| Crystal | Symmetry | Case | Functional | Remark | Result |
|---|---|---|---|---|---|
| wurtzite AlN | - | Hf–Ti complex (Hf_Al–Ti_Al), charge 0, spin 1, about C1 symmetry, nucleus: N with 2 Al at 1.82 to 1.85 Å, 1 Hf at 2.02 Å and 1 Ti at 2.02 Å, 2.02 Å from the atom with the most spin | r2SCAN on HSE06 geometries | - | spin density integrated over the atom's Voronoi cell 0.080 electrons |
| complexation of [Ru(H2O)6]²⁺ by C10H12N2O8⁴⁻ in aqueous solution, forming [Ru(C10H12N2O8)(H2O)]²⁻ and releasing 5 H2O | - | ligand, in any protonation state: ethylenediaminetetraacetate | r2SCAN-D4/SMD//B3LYP-D4 with no outer waters | the same calculation in ωB97M-V/SMD missed its lab check; the method's mean absolute error on like measurements is 10.1 log units | log₁₀ K_bind (25 °C) 58.8 |
| C | Fd-3m, No. 227 | Zr substitutional (Zr_C), uncharged | PBEsol (partly with r2SCAN force constants) + T-matrix | not checked against measurements; from a small supercell, whose images affect the defect strongly | frequency of the lowest phonon-scattering resonance, sharp or broad, determined from scattering phase shifts 5.6 THz |
| (100)-oriented Si0.5Ge0.5 with a bare surface (tilted dimers, p(2×2) superstructure) | - | O atom (bonded to 2 Si of the surface) of adsorbed atomic O, surface concentration Γ = 0.82 nm⁻² | r2SCAN+rVV10 | one random arrangement of the alloy; a bond of the surface opens | length of the shortest bond from oxygen to surface silicon 1.62 Å; maximum O–Si bond distance to the substrate 1.68 Å; vertical distance above the highest heavy atom of the adsorbate-free surface -0.6 Å |
| 2H-WSe2 | P63/mmc | Cl on Se's site next to O on Se's site, 2H polytype, at the measured lattice, charge +1, C3v symmetry, atom: the defect's O, with 3 W as neighbours | r2SCAN | - | single-atom spring constant k_max along the stiffest direction with all other atoms clamped 14.7 eV/Å²; on-site force constant along the intermediate principal axis (all other atoms fixed) 14.5 eV/Å²; smallest eigenvalue of the on-site force-constant matrix with all other atoms held fixed 14.4 eV/Å² |
| BF3 on fluorinated rutile SnO2(110) (4.7 terminal F and 4.7 bridging F per nm²) | - | intact molecule, surface coverage 0.78 nm^-2 | rev-vdW-DF2//r2SCAN+rVV10 | not checked against measurements; depends on the slab's thickness | adsorption energy E_ads (negative = exothermic) -0.27 eV |
| bixbyite In2O3 | - | substitutional Os impurity at the In site (Os_In), In sublattice position coordinated by 6 O atoms, mean separation 2.18 Å, total spin magnetization 2 μB (charge state +3), 3 μB (charge state +2), metastable state of the +3 defect | HISS | - | mass-weighted atomic displacement between the relaxed +3 and +2 charge states 2.09 amu^½ Å; maximum ionic displacement between the +3 and +2 charge states 0.12 Å |
| P21/c ZrO2 co-doped with 6.25% Y on the cation sublattice and 3.12% H on the anion sublattice | - | unstressed, disorder represented by a single Zr30Y2O62H2 quasirandom cell | PBEsol | not checked against measurements | energy referenced to the polar Pca21 structure -45.6 meV per formula unit |
| amorphous In-Ga-Zn oxide (In:Ga:Zn = 5:1:3) | - | In atom (bonded to 6 O; 2.71 Å from the defect) at interstitial H (charge +1; as a hydroxyl; nearest metals Zn at 2.6 Å, In at 2.6 Å, In at 2.7 Å, In at 2.7 Å and In at 2.8 Å) | HSE06 on r2SCAN geometries | such values missed their lab check, which had only other elements; a learned potential made the glass | ¹¹⁵In nuclear quadrupole coupling constant (C_Q) -126 MHz |
| aqueous conversion of [Cd(C2O4)(OH)(H2O)2]⁻ (distorted trigonal bipyramidal, singlet, ligand bound by 2 carboxyl O) to [Cd(C2O4)(OH)(H2O)]⁻ (tetrahedral, singlet, ligand bound by 2 carboxyl O) | - | balanced by liquid water; ligand, in any protonation state: oxalate | r2SCAN-D4/SMD//B3LYP-D4 with no outer waters | not checked against measurements | standard free energy change ΔG° at 25 °C 4.6 kJ mol⁻¹ |
| α-cristobalite SiO2(101) with a single-silanol density of 4.9 nm⁻² | - | reaction Ta-O-H* + ZnEt2 → Ta-O-ZnEt* + C2H6 (next cycle's ligand exchange; following O-H* + TaCl5 → O-TaCl4* + HCl and then O-TaCl4* + H2O → O-TaCl3(OH)* + HCl and then O-TaCl3(OH)* + H2O → O-TaCl2(OH)2* + HCl and then O-TaCl2(OH)2* + H2O → O-TaCl(OH)3* + HCl and then O-TaCl(OH)3* + H2O → O-Ta(OH)4* + HCl; the grafted Ta is bonded to one O and one OH of the surface), in-plane supercell area of 1.63 nm² | HSE06-D3(BJ)//r2SCAN+rVV10 | not checked against measurements | pre-reaction adsorption energy (negative = energetically favorable) -0.76 eV; ΔE_rxn (separated reactants → separated products) -1.67 eV; energy change on going from infinitely separated reactants to surface-bound products, before any desorb -1.80 eV; desorption energy E_des of the gaseous product 0.13 eV |
| bilayer of GaSe-type GaInS2 (S-Ga-In-S from the bottom) in AbbA CbbC stacking | - | stacking listed bottom to top, anions in uppercase | HSE06-D3(BJ) on r2SCAN+rVV10 geometries | not checked against measurements; sensitive to the layer spacing, which this method didn't relax | stacking energy relative to AbbA BaaB -1.72 meV per unit cell |